surface reaction CH3CHO_ads → CH2CHO_ads + H_ads on single-crystal Ru(0001)
functional: rev-vdW-DF2
C-H distance in the transition state (breaking bond): 1.47 Å
magnitude of the transition state's imaginary frequency (rigid slab): 837 cm-1
net Bader charge on the adsorbate in the transition state: -0.50 e
zero-point correction to the forward barrier: -0.17 eV